Calculated properties

* an adlayer of (CH3)3CN on Si-terminated NbSi2(10-12), 2.05 nm² cell: r²SCAN+rVV10//rev-vdW-DF2 (remark: not checked against measurements) Ē_f per adsorbate (θ = 3.9 nm⁻², zero of energy: CH4(g), NH3(g), H2(g)) 2.46 eV
* acetone adsorbed on Mo(110), with half a layer of O in threefold hollows (2×1), coverage 0.89 per nm², intact: r²SCAN+rVV10 (remark: not checked against measurements) adsorbate binding energy E_b (more negative = stronger binding) -1.33 eV
* quartz (O2Si) (No. 154), Ir_i, net spin 1 μB at charge 0 and 0 μB at charge -1: DFT-r2SCAN (remark: such values missed their lab check) ΔE_rel at q = 0, initial geometry q = -1 1.16 eV, Huang-Rhys parameter for charge state 0, from the relaxed geometry of charge state -1 52, accepting-mode phonon energy ħΩ for charge state 0, along the 0/-1 configuration coordinate 17 meV, ΔE_rel at q = -1, initial geometry q = 0 1.40 eV, Huang-Rhys parameter for charge state -1, from the relaxed geometry of charge state 0 48, accepting-mode phonon energy ħΩ for charge state -1, along the 0/-1 configuration coordinate 23 meV
* P42/nmc-phase ZrO2 whose cation sites are 6.25% Sc and whose O sites are 1.56% vacant, the vacancies compensating the dopant, clamped to the polar phase's (111) plane at -2% biaxial strain, in its own lowest orientation, one quasi-random Zr30Sc2O63 cell: DFT (LDA) (remark: the same calculation in r2SCAN+rVV10 missed its lab check) average low-frequency dielectric constant at constant strain 37.7, clamped out-of-plane static dielectric constant, with the fourfold axis tilted about 55° from the normal 47.4, smallest principal component of the clamped static dielectric tensor 21.3, intermediate principal component of the static permittivity tensor (clamped) 34.1, highest principal static k value at fixed strain 57.5
* the gas-phase dissociative ionization e⁻ + LaOBr → LaBr + O⁺ + 2 e⁻: r²SCAN-D4//ωB97X-D3(BJ) (remark: not checked against measurements; a ground state's spin is unsure) reaction threshold energy from thermochemistry at 0 K 21.37 eV
* amorphous Al2O3 with 7.2 OH per nm², reaction O-H* + MoCl5 → O-MoCl4* + HCl at a full inhibitor layer of CF3C2H4SH (bound by CF3C2H4SH + OH* → C3H4SF3* + H2O; 2.7 per nm²), 1.11 nm² cell, gas at 10 Pa: transition-state theory on r²SCAN+rVV10 (remark: not checked against measurements; an unconfirmed saddle; one patch of a glass that a learned potential made; other bonds change too; the slab has a lower form; with estimated vibrations) log10 of the net rate per site in s⁻¹ at 250 °C, ignoring competing reactions -6.6, log10 of the net rate per site in s⁻¹ at 400 °C, ignoring competing reactions -4.4, log10 of the net rate per site in s⁻¹ at 550 °C, ignoring competing reactions -4.0
* amorphous TiO2 surface with an OH density of 4.1 nm⁻², reaction O-H* + MoCp2H2 → O-MoH(C5H5)2* + H2 (MoCp2H2 = bis(cyclopentadienyl)dihydridomolybdenum), 1.46 nm² cell: HSE06-D3(BJ)//r²SCAN+rVV10 (remark: r2SCAN+rVV10 missed its lab check on barriers; its electronic state is in doubt; one patch of a glass that a learned potential made) activation barrier relative to the adsorbed state 1.50 eV, transition-state energy referenced to the reactants at infinite separation -0.09 eV
* amorphous In-Zn oxide (In:Zn = 1:3), O atom (bonded to 3 Zn; 3.33 Å from the defect) at an O vacancy (charge +2; the missing O was bonded to 4 Zn; nearest metals Zn at 2.4 Å, Zn at 2.5 Å, Zn at 2.5 Å, Zn at 2.6 Å and Zn at 2.8 Å): LAK on r²SCAN geometries (remark: such values missed their lab check; a learned potential made the glass) ¹⁷O QCC (C_Q) 4.24 MHz
* MoN (No. 62), Ni_Mo, rich limits set by the pure elements or spontaneous vacancies, ignoring other compounds: optB86b-vdW on r²SCAN geometries (remark: not checked against measurements; the perfect host can distort, which makes this less sure) Ni impurity formation energy in the Mo-rich limit, referenced to bulk Ni 1.90 eV, Ni impurity formation energy in the N-rich limit, referenced to bulk Ni 0.82 eV
* amorphous Ta2O5 between TiN(001) electrodes with 5.2 more O per nm², Ti atom (bonded to 6 N at 2.11 to 2.14 Å; 4.3 Å into the electrode from the electrode's outer plane) in a stack: LAK ΔSCF on r²SCAN geometries (remark: atoms' shifts narrowly missed their lab check; one small model of the interface) E_B(Ti 2p3/2) relative to E_F, calibrated to one measured peak 454.92 eV, E_B(Ti 2p) − mean E_B(Ti 2p, electrode interior) 0.00 eV
* the gas-phase dissociation ZrClBr⁻ → ZrBr + Cl⁻: ωB97M-V//ωB97X-D3(BJ) (remark: not checked against measurements; a ground state's spin is unsure) energy change on dissociation at 0 K 3.36 eV
* diamond cubic Si (Fd-3m), F on Si's site, neutral, 1 unpaired electron, F relaxed off the site, like an interstitial beside a vacancy: DFT-PBEsol (remark: rough, as its spin state depends on the k-points; rough, as an atom is too loosely held to be harmonic) smallest eigenvalue of the on-site force-constant matrix of F 1.0 eV/Å², middle eigenvalue of the on-site force-constant matrix of F 1.5 eV/Å², largest eigenvalue of the on-site force-constant matrix of F 21.6 eV/Å²